First-principles data

N-for-O substitution in amorphous HfO<sub>2</sub> and amorphous SiO<sub>2</sub> sandwiched between TiN(001) electrodes with 1.7 extra O per nm², 7.2 Å from the electrode's outer plane at interface 1 (with the amorphous HfO2), in the amorphous HfO2, at a site bonded to 3 Hf, 8.6×10¹³ per cm²
functional: LAK
remark: one site in one model; includes a wider rearrangement of the stack; not checked against measurements
formation energy at the electrode's Fermi level (against N2 molecules and O2 molecules): 2.73 eV

Al_Hf substitutional defect in the TiN(001)/m-HfO<sub>2</sub>(010)/TiN(001) heterostructure with 7.5 O/nm² in excess, 8.5 Å from the electrode's outer plane at interface 1, in the monoclinic HfO2, at a site bonded to 7 O, 9.4×10¹³ per cm²
functional: r2SCAN
remark: one site in one model; not checked against measurements
formation energy at the electrode's Fermi level (against fcc Al and hcp Hf): 2.87 eV